Q: What does DD-PBE0 on HSE06 geometries give for Hg on Ga's site in wurtzite GaN in P63mc (charge +1, spin 1, about Cs symmetry, nucleus: Ga with 4 N at 1.93 to 1.95 Å, 1.95 Å from the atom with the most spin, mean of 3 alike)?
A: The ⁶⁹Ga quadrupole coupling constant is 13.6 MHz and the Voronoi spin population of the atom is -0.004 electrons.